With DFT (PBEsol), we obtain for ordered K0.5Na0.5I (R-3m) a lowest zone-center optical phonon frequency (negative if imaginary) of 51.84 cm⁻¹.
Calculations on PdCo5GeSi5 (Pmm2) with MACE-MPA-0 (machine-learned potential) yield a lowest zone-center optical phonon frequency (negative if imaginary) of 63.44 cm⁻¹.